Computed values

compound	space group	case	method	remark	step dipole moment per period (positive if it lowers the work function) [D]
CoSi₂	-	open step along [11-2] on the (111) surface, C1 (fluorite) structure, non-reconstructed stepped (132) surface, whole Si-Co-Si sandwich outermost, stoichiometric one-layer steps between 7.5 Å terraces, energetically second most favourable edge in PBEsol halfway between the chemical potential limits, edge coordination down to 5 at Si	LDA on rescaled PBEsol geometries	such dipoles came out smaller than the few measured ones	0.258
Al	No. 225	B step (close-packed, with a triangular microfacet) on the (111) surface, non-reconstructed (775) vicinal slab, 1 ML step height, 15.6 Å terrace width	LDA on rescaled PBEsol geometries	rough, as it depends on the slab's thickness; such dipoles came out smaller than the few measured ones	-0.010